Calculated properties

DFT-HSE06 run on Ti3Si21N32 [P-6, hexagonal] finished: computed band gap = 2.70 eV
DFT-r2SCAN run on Li2PtSi3 [P6_3/mmc, hexagonal] finished: volume = 14.4 Å³/atom
DFT-r2SCAN run on Cu2ReCl6 [Pnn2, orthorhombic], (1 0 0) facet, slab: large finished: adsorption energy of CO by r2SCAN = -0.83 eV
DFT-r2SCAN run on titanium diphosphide (TiP2) [Pnma, orthorhombic], (1 0 1) facet finished: work function = 4.43 eV